{"formula": "GaAl4As3P2", "sg": "R3m", "xc": "DFT (PBEsol)", "theoretical direct band gap [eV]": 1.393}
{"formula": "NaGeN", "sg": "P63mc", "xc": "B3PW91", "theoretical direct band gap [eV]": 3.411}